{"compound": "wurtzite AlN with Ca on 8.33% of the cation sites and Ta on 4.17% of the cation sites", "system": "stress-free, one quasi-random Al42Ca4Ta2N48 cell, lowest unconstrained path found for polarization reversal in 48 formula units", "method": "r2SCAN+rVV10", "remark": "not checked against measurements", "polarization reversal barrier [meV per formula unit]": 70.1}
{"compound": "reaction cyclo[CH(SiH3)CHCHCHCH]* → (Cp)* + SiH3* on Si/Ti-terminated C54-TiSi2(131) (axes a < b < c)", "method": "rev-vdW-DF2", "d(Si–C) at the transition state for the bond being cleaved [Å]": 2.54, "magnitude of the TS imaginary frequency with the slab atoms held fixed [cm^-1]": 282, "net Bader charge of the adsorbate at the transition state [e]": -1.45, "zero-point energy correction to the forward activation energy [eV]": -0.07}
{"compound": "aqueous-phase [Cu(H2PO2)(H2O)5]+", "system": "octahedral, doublet, ligand bound by 1 O; ligand, in any protonation state: hypophosphite", "method": "B3LYP-D4/C-PCM with 12 explicit outer waters", "mean copper–ligand oxygen bond length [Å]": 1.988, "average Cu–Ow bond distance [Å]": 2.195, "number of hydrogen bonds accepted from the solute by outer-shell water molecules": 9, "number of solute–outer water hydrogen bonds with the solute as acceptor": 6}
{"compound": "monoclinic HfO2", "system": "S-on-O substitution, threefold O site, neutral, S relaxed off the site", "method": "r2SCAN", "on-site IFC of S (softest axis) [eV/Å²]": 6.8, "on-site force constant of S along the intermediate principal axis [eV/Å²]": 12.9, "S self-force constant along the stiffest principal axis [eV/Å²]": 32.1}
{"compound": "gaseous AsBr3", "system": "name: arsenic tribromide", "method": "PBE0-D3(BJ)//ωB97X-D3(BJ)", "IP_vert [eV]": 9.91}
{"compound": "monoclinic ZrO2", "system": "Os-on-Zr substitution, total magnetic moment 1 μB for q = -3 and 0 μB for q = -4, metastable configuration at q = -4", "method": "r2SCAN", "remark": "one charge is never the lowest (negative U); it has rearranged away from the named sites; one charge would lose its carrier to a band; such values missed their lab check", "Franck–Condon relaxation energy in charge state -3 after a vertical transition from charge state -4 [eV]": 0.78, "Huang–Rhys factor S for relaxation in charge state -3 from the geometry of charge state -4": 23, "ħΩ (charge -3, -3/-4 configuration coordinate) [meV]": 25, "Franck–Condon relaxation energy in charge state -4 after a vertical transition from charge state -3 [eV]": 0.62, "Huang–Rhys factor S for relaxation in charge state -4 from the geometry of charge state -3": 19, "ħΩ (charge -4, -3/-4 configuration coordinate) [meV]": 23}
{"compound": "monoclinic ZrO2, space group P21/c, with Te substituted on 12.5% of the cation sublattice", "system": "0 GPa, Zr28Te4O64 quasirandom supercell, single configuration", "method": "r2SCAN", "remark": "not checked against measurements", "calculated energy gap (counting any defect levels) [eV]": 3.11}
{"compound": "wurtzite GaN", "system": "interstitial Zn atom, using elemental reference phases for the atomic chemical potentials", "method": "rev-vdW-DF2 with HSE06 band edges", "remark": "a lower state may be missing; not checked against measurements", "formation energy with the Fermi level at midgap [eV]": 4.35, "favored charge state for the Fermi level at the gap center [e]": 2}